| Formula | Symmetry | Case | Theory | Calculated band gap [eV] | observed |
|---|---|---|---|---|---|
| galena (PbS) | Fm-3m | +1% biaxial strain in the (001) plane | GLLB-SC | 1.34 | unstrained PbS (cubic, Fm-3m): band gap 0.41 eV (298 K) |